DFT results

F-terminated m-HfO2(-111) (18.3 F nm⁻²), I atom (in HfI3; bonded to Hf; one of 3 alike) of reacted HfI4 (split into HfI3 (on F) and I (on Hf)), adsorption density 0.76 nm⁻² by r2SCAN+rVV10 (remark: the surface is metastable, as it has a lower form; other products may be lower) → bond length d(I-Hf) 2.69 angstrom, height above the topmost non-hydrogen atom of the adsorbate-free surface 2.3 angstrom
clean Mo(110), I atom (bonded to Hf, and to 3 Mo of the surface; one of 3 alike) of intact adsorbed HfI4, adsorption density 0.89 nm⁻² by r2SCAN+rVV10 (remark: partly dissociated, with a bond stretched by over 18%) → bond length d(I-Hf) 3.07 angstrom, shortest I–Mo_surf bond distance 2.88 angstrom, length of the longest bond from iodine to surface molybdenum 3.00 angstrom, height above the topmost non-hydrogen atom of the adsorbate-free surface 2.4 angstrom
(0001) surface of β-Si3N4 with NH2 and NH coverages of 6.0 and 6.0 nm⁻², I atom (in HfI3; bonded to Hf; accepting an H bond from N; one of 3 alike) of the adsorbed product of the step N-H* + HfI4 → N-HfI3* + HI, adsorption density 0.67 nm⁻² by r2SCAN+rVV10 (remark: the product may have lower forms) → bond length d(I-Hf) 2.90 angstrom, H···acceptor distance of the hydrogen bond accepted from N 2.84 angstrom, height above the topmost non-hydrogen atom of the adsorbate-free surface 2.4 angstrom